Computed values

V2Cu3Sb4 (P63/mmc), 121Sb Mössbauer spectrum / r2SCAN / mean isomer shift against InSb 0.21 mm/s
lanthanum nickel antimonide (La10NiSb5) (Pmc21, No. 26), 121Sb Mössbauer effect / r²SCAN+rVV10 / mean isomer shift against InSb 1.36 mm/s
ordered Cs0.5K1.5NaSb (P3m1, No. 156), 121Sb Mössbauer effect / r²SCAN+rVV10 / mean isomer shift against InSb 1.05 mm/s
As2 La6 Sb3 Se1 (C2/m, No. 12), 121Sb Mössbauer effect / r²SCAN+rVV10 / mean isomer shift against InSb 1.09 mm/s
LaMg5Sb4 (P-3m1), 121Sb Mössbauer spectrum / r²SCAN+rVV10 / mean isomer shift against InSb 1.40 mm/s
ordered ScPtSb0.5As0.5 (Pm, No. 6), 121Sb Mössbauer effect / r2SCAN / mean isomer shift against InSb 2.09 mm/s
zirconium titanium palladium antimonide (ZrTi2Pd4Sb4) (I-42m, No. 121), 121Sb Mössbauer effect / r2SCAN / mean isomer shift against InSb 1.69 mm/s
Ca7 N2 Sb3 (Cmmm, No. 65), 121Sb Mössbauer effect / r2SCAN / mean isomer shift against InSb 1.14 mm/s
zirconium titanium nickel antimonide (ZrTi2Ni4Sb4) (I-42m, No. 121), 121Sb Mössbauer effect / r2SCAN / mean isomer shift against InSb 2.21 mm/s
barium rhodium copper antimonide (Ba2RhCuSb2) (P-6m2, No. 187), 121Sb Mössbauer effect / r²SCAN+rVV10 / mean isomer shift against InSb 1.50 mm/s
Sb3 Te1 Y4 (Pmmm, No. 47), 121Sb Mössbauer effect / r²SCAN+rVV10 / mean isomer shift against InSb 1.60 mm/s
strontium magnesium antimonide (SrMgSb2) (I4/mmm, No. 139), 121Sb Mössbauer effect / r²SCAN+rVV10 / mean isomer shift against InSb -0.13 mm/s
Br8 Fe7 O18 Sb10 (P-1, No. 2), 121Sb Mössbauer effect / r²SCAN+rVV10 / mean isomer shift against InSb -4.22 mm/s
strontium palladium copper antimonide (SrPdCuSb2) (P4/nmm, No. 129), 121Sb Mössbauer effect / r2SCAN / mean isomer shift against InSb 0.34 mm/s
calcium ruthenium antimonide (CaRu2Sb3) (Cmcm, No. 63), 121Sb Mössbauer effect / r2SCAN / mean isomer shift against InSb -0.07 mm/s
I1 O7 Sb5 (P-62c, No. 190), 121Sb Mössbauer effect / r²SCAN+rVV10 / mean isomer shift against InSb -3.76 mm/s